At the DFT-LDA level, ZrCaN2 (space group P4/nmm) shows a heat of formation of -1.67 eV atom⁻¹.